Simulation summary

formula  space group  case  theory  result
Ta₂CSb₂  R3̄m, no. 166  two-dimensional (2D) nanosheet, number of layers: 3  LDA  density of states within about 0.2 eV of the Fermi level 0.420 states/eV per atom
MnRbCl₂Br  I4/mcm, no. 140  -  r2SCAN+rVV10  theoretical widest gap near the Fermi level 3.569 eV; theoretical gap between filled and empty levels 3.569 eV